Simulation summary

| Formula | Symmetry | Functional | Remark | E<sub>f</sub> [eV/atom] | measured |
|---|---|---|---|---|---|
| MoSeTe | P-3m1 | MACE-MPA-0 (machine-learned potential) | doubtful: it includes the strain energy of another functional's geometry | -0.45 | - |
| ZrVC2 | P4/mmm | PBE | - | -0.54 | - |
| BaCaZr<sub>2</sub>O<sub>6</sub> | Amm2 | SevenNet-0 (machine-learned potential) | - | -3.22 | - |
| YAl<sub>3</sub>O<sub>6</sub> | C2/m | PBE | - | -3.03 | - |
| ordered GeSe<sub>0.25</sub>Te<sub>0.75</sub> | P4/mmm | LDA | doubtful: it includes the strain energy of another functional's geometry | -0.09 | - |
| Pb<sub>2</sub>TiRuO<sub>6</sub> | Fm-3m | LDA | doubtful: it includes the strain energy of another functional's geometry | -2.00 | - |
| WZrSe<sub>2</sub>Te<sub>2</sub> | P3m1 | vdW-DF2 | doubtful: it includes the strain energy of another functional's geometry | -0.44 | - |
| Zn4S3Te | Cm | PBEsol | - | -0.66 | - |
| Ta<sub>2</sub>O<sub>5</sub> | Cmmm | r2SCAN | doubtful: it includes the strain energy of another functional's geometry | -3.10 | Ta2O5 (phase not stated): formation enthalpy -489 kcal/mol (298 K) |
| Cd1 O6 Ti2 Zn1 | #146 | MACE-MPA-0 (machine-learned potential) | - | -2.47 | - |
| Hf2CS2 | I4/mmm | r2SCAN+rVV10 | - | -1.06 | - |
| LaCrGe<sub>3</sub> | P6<sub>3</sub>/mmc | PBEsol | - | -0.51 | - |
| NbW<sub>3</sub>S<sub>8</sub> | Imm2 | PBEsol | doubtful: it includes the strain energy of another functional's geometry | -0.96 | - |
| YGaN2 | P3m1 | PBE | - | -0.82 | - |
| Re<sub>2</sub>AuGa | P4/mmm | LAK | - | 0.59 | - |
| LiScTe<sub>2</sub> | R3m | PBEsol | - | -0.89 | - |
| MnInO<sub>3</sub> | R3m | PBE | not the ground state | -1.65 | - |
| Pb<sub>2</sub>TiSnO<sub>6</sub> | Pmm2 | MACE-MPA-0 (machine-learned potential) | - | -1.98 | - |
| Na<sub>2</sub>AgBi<sub>3</sub>S<sub>6</sub> | C2/m | r2SCAN | doubtful: it includes the strain energy of another functional's geometry | -0.70 | - |
| InGaNAs | I212121 | SevenNet-0 (machine-learned potential) | - | -0.01 | - |
| NbVO<sub>5</sub> | Cm | PBEsol | - | -2.53 | - |
| CdIn2SiO6 | P4/mmm | LDA | - | -1.19 | - |
| SnGeSeTe | R3m | vdW-DF-cx | doubtful: it includes the strain energy of another functional's geometry | -0.25 | - |
| InGaAl2O6 | Cm | MS2 | doubtful: it includes the strain energy of another functional's geometry | -2.29 | - |